Calculated properties

* monoclinic hafnium oxide, copper in an interstitial position neighboring substitutional lanthanum on the hafnium site: PBE0 E_bind (positive means attraction) for (La_Hf–Cu_i)²⁺ from La_Hf⁰ + Cu_i²⁺ 0.80 eV, E_bind (positive means attraction) for (La_Hf–Cu_i)⁺ from La_Hf⁻ + Cu_i²⁺ 0.62 eV, E_bind (positive means attraction) for (La_Hf–Cu_i)⁰ from La_Hf⁻ + Cu_i⁺ 0.42 eV, E_bind (positive means attraction) for (La_Hf–Cu_i)²⁻ from La_Hf⁻ + Cu_i⁻ 0.12 eV
* monoclinic ZrO2 (P21/c), Ca on Zr's site next to Sr on Zr's site: HSE06 (remark: the host may rearrange around Ca_Zr–Sr_Zr(0); the host may rearrange around Ca_Zr(0); the host may rearrange around Sr_Zr(0)) E_bind (positive means attraction) for neutral pair from neutral constituents 1.27 eV